Computed values

Within DFT (r2SCAN), orthorhombic Al1 In1 P2 [I2_12_12_1, orthorhombic] is found to have a computed band gap of 1.98 eV. Experimentally, Al0.5In0.5P (alloy, F-43m) has a smallest direct gap of 2.61 eV (film, 6e+17 carriers per cm³, p-type cladding layer in laser structure, photoreflectance).